First-principles data

Task: estimate the DFT (LDA) result for Se-site Br (Br$_{\mathrm{Se}}$) (next to 2 Pt and 1 Se) in PdPtS$_2$Se$_2$ (P$\bar{1}$, No. 2) (x_Br = 25%) (remark: doubtful: the moment doesn't fit the electron count, so bands are partly filled on this k-mesh).
Answer: total magnetization of the cell 0.634 μ_B and largest local magnetic moment (spin contribution) 0.132 μ_B

Q: What does DFT-PBE give for the (0001) surface of Fe2S3 (R-3c) (4.7 Å film) (remark: doubtful)?
A: The average nearest-neighbor distance ⟨d$_{NN}$⟩ is 2.143 Å, the height difference between the highest and lowest nuclei in the film is 2.714 Å and the minimum interatomic distance is 1.933 Å.